MACE-MPA-0 (machine-learned potential) run on Pt5SiP (P4/mmm) (remark: without LO-TO splitting) finished: highest zone-center phonon = 379 cm⁻¹
PET-OMAD-S (machine-learned potential) run on RbLiZnF6 (P312) finished: lowest optical phonon at the zone centre (negative if imaginary) = 66.77 cm⁻¹
PBEsol+DMFT run on VInO2 (R-3m) finished: largest lasting moment of a d shell in the paramagnet = 1.903 μB, largest instantaneous moment of a d shell = 2.136 μB
DFT (LDA) run on ordered Cd0.5Hg0.5PbS0.5Te1.5 (Pm) (remark: doubtful) finished: hole mass (harmonic mean over directions) = 0.398 m_e
DFT-PBEsol run on CdHgZn2S4 (Cm), +0.75% uniaxial strain along [010] finished: energy relative to the unstrained cell = 0.246 meV/atom, uniaxial stress, positive in tension = 0.479 GPa
PET-OMat-S (machine-learned potential) run on ordered SrMnSn0.5Ge0.5 (Imma) (remark: not the ground state) finished: elastic Debye temperature = 229.4 K
DFT-HSE06 run on InGa2Al3P6 (P3m1) finished: calculated smallest direct gap = 1.999 eV, hole mass (harmonic mean over directions) = 0.382 m_e, shear modulus (Hill average) = 48.25 GPa, Young's modulus (Hill average) = 121.7 GPa, elastic constant C11 = 154.5 GPa, elastic constant C12 = 55.84 GPa
DFT-PBEsol run on Al4BN5 (R3m) finished: hole mass (harmonic mean over directions) = 0.757 m_e
HSE06+BSE run on CsN3 (P4/mmm) finished: binding energy of the lowest direct exciton = 2.827 eV
DFT-r2SCAN run on ordered Cd0.75Hg0.25S0.75Te0.25 (P3m1) finished: volume = 28 Å³ per atom
r2SCAN0 run on MgTiIrAl (F-43m), +1.6% isotropic strain within the (001) plane finished: calculated band gap = 2.4 eV
PET-OMat-S (machine-learned potential) run on NiY2SiO6 (R-3) finished: volume = 11 Å³ per atom
DFT-r2SCAN run on SrPtGa (P-6m2) finished: resistivity from phonons at 300 K (in the basal plane) = 19.00 μΩ cm, resistivity from phonons at 300 K (along c) = 47.74 μΩ cm, electron-phonon coupling constant λ = 0.617, electrons' mean free path at 300 K = 5.531 nm
DFT-PBEsol run on MoAl5 (Amm2) finished: bulk modulus = 118 GPa
DFT-PBEsol run on In2AsN (P4/mmm), P = 4 GPa finished: density of states within about 0.2 eV of the Fermi level = 0.422 states/eV per atom, mean Fermi velocity = 5.548 10⁵ m/s
DFT-PBEsol run on MgCrH6 (R-3) (remark: doubtful) finished: largest spin moment on one atom = 1.747 μB
RS-DDH run on CsScO2 (P6_3/mmc) finished: calculated band gap = 4.3 eV
PET-OMat-S (machine-learned potential) run on Sr3Al2As3P (C2), +2.4% [100] uniaxial strain (remark: without LO-TO splitting) finished: highest zone-center phonon = 377 cm⁻¹
optB86b-vdW run on Ta2ZrSi3C6 (P3m1) finished: density of states within about 0.4 eV of the Fermi level = 0.318 states/eV per atom
PET-MAD-S 1.6 (machine-learned potential) run on InAl2GaAsBi3 (Pm), P = 2 GPa finished: volume = 30 Å³ per atom
DFT-r2SCAN run on Hf3MoCN3 (Pm-3m) (remark: without LO-TO splitting) finished: highest zone-center phonon = 597 cm⁻¹
vdW-DF3-opt2 run on Na2CsNbO4 (I-42m), -1% isotropic strain within the (001) plane finished: calculated band gap = 3.9 eV
DFT-PBEsol run on MgSe (F-43m), on the lattice of MgPo finished: static dielectric constant = 13
AM05 run on HfMoSi (P-62m) finished: density of states within about 0.2 eV of the Fermi level = 1.015 states/eV per atom